Simulation summary

AlHgIrTi (space group F-43m, #216) was studied in r²SCAN, where its E_f equals -0.37 eV per atom.
Within PBEsol, ordered In0.2Ga0.8As0.2Sb0.8 (space group R3m, #160) is found to have an E_f of -0.11 eV per atom.
Within MACE-MPA-0 (machine-learned potential), Y2PdPtAu2Ag2 (space group C222) (remark: doubtful: it relaxed to a cell whose proportions differ from the given one's by over 8%) is found to have an E_f of -0.64 eV per atom.
BaNiCu (space group P-6m2) was studied in RPA@r²SCAN, where its E_f equals 0.05 eV per atom.
ordered Hf0.25Zr0.75B (space group Cm, #8) was studied in RPA@r²SCAN, where its E_f equals -0.73 eV per atom.
CdZn3S2Te2 (space group R3m) was studied in PET-OMat-S (machine-learned potential), where its E_f equals -0.53 eV per atom.
RbPt2Se3 (space group R-3m) was studied in SCAN (remark: doubtful: it includes the strain energy of another functional's geometry), where its E_f equals -0.78 eV per atom.
Within PBEsol, Al4Ga2PdY (space group P4/mmm, #123) is found to have an E_f of -0.56 eV per atom.
Within HSE06, Hg2MgSe6Zn3 (space group P3m1, #156) is found to have an E_f of -0.75 eV per atom.
AuO2Sb (space group P2_1/m, #11) was studied in r²SCAN, where its E_f equals -0.81 eV per atom.
Within LDA, HfMoSi4W2 (space group Pm, #6) (remark: doubtful: it includes the strain energy of another functional's geometry) is found to have an E_f of -0.33 eV per atom.
Within r²SCAN+rVV10, ordered PtSe0.25S0.75 (space group I-42m, #121) (remark: doubtful: it includes the strain energy of another functional's geometry) is found to have an E_f of -0.50 eV per atom.
Within SevenNet-0 (machine-learned potential), ordered Mg0.75Zn0.25O (space group P-43m, #215) is found to have an E_f of -2.35 eV per atom.
Cu2LaP2 (space group P-3m1, #164) was studied in PET-MAD-S 1.6 (machine-learned potential), where its E_f equals -0.81 eV per atom.
Within TM, AsInO4 (space group Cmcm, #63) is found to have an E_f of -1.51 eV per atom. Experiment gives AsInO4 (phase not stated) a formation enthalpy of -233.8 kcal/mol (298 K).
CaLaMg2 (space group Fm-3m, #225) was studied in BLYP, where its E_f equals -0.14 eV per atom.
Within PBEsol, ordered TiNiGe0.5Si0.5 (space group R3m, #160) is found to have an E_f of -0.79 eV per atom.
Au5Cu4 (space group I4/mmm, #139) was studied in MACE-MPA-0 (machine-learned potential), where its E_f equals -0.03 eV per atom.
CaSnTe2 (space group P4/mmm) was studied in PBEsol, where its E_f equals -0.97 eV per atom.
ordered Ge0.3Si0.7 (space group R3m, #160) was studied in r²SCAN, where its E_f equals 0.01 eV per atom.
Within PET-MAD-S 1.6 (machine-learned potential), PbSSeSr (space group P4/mmm, #123) is found to have an E_f of -1.57 eV per atom.
Au2ClCs3 (space group Immm, #71) was studied in r²SCAN+D3(BJ) (remark: doubtful: it includes the strain energy of another functional's geometry), where its E_f equals -0.93 eV per atom.
Within RPA@r²SCAN, GeSi5 (space group P3m1, #156) is found to have an E_f of 0.00 eV per atom.
Pt4GaSn (space group P4/mmm) was studied in r²SCAN, where its E_f equals -0.46 eV per atom.
Within HSE06+D3(BJ), BiF2S2Sb (space group Pmn2_1, #31) is found to have an E_f of -1.29 eV per atom.
BaO6Pd2Ra (space group P3m1, #156) was studied in LDA (remark: doubtful: it includes the strain energy of another functional's geometry), where its E_f equals -1.81 eV per atom.
Within SCAN, Sr2ZnCuAs2 (space group P-6m2) is found to have an E_f of -0.82 eV per atom.
Cd3GaIn2P3Se3 (space group Cm, #8) was studied in HSE06, where its E_f equals -0.54 eV per atom.
Within PBEsol, Ca3O8Zn5 (space group P3m1, #156) is found to have an E_f of -1.92 eV per atom.
LaPtAu2 (space group I4/mmm) was studied in PET-OMat-S (machine-learned potential), where its E_f equals -0.70 eV per atom.
Within PBEsol, Bi2CaGa2O7 (space group R32, #155) is found to have an E_f of -1.77 eV per atom.
Within OFR2, As4OsRu (space group P2/m, #10) is found to have an E_f of -0.36 eV per atom.